{"formula": "Sn at the Σ3 (111)[1-10] symmetric tilt grain boundary in bcc W", "case": "on W sites, solute coverage 1.44 atoms/nm²", "xc": "r²SCAN", "minimum Sn-W distance [Å]": 2.93, "Sn solute Bader net charge [e]": 0.01, "segregation-induced normal expansion of the grain boundary, relative to the undecorated boundary [Å]": 0.05}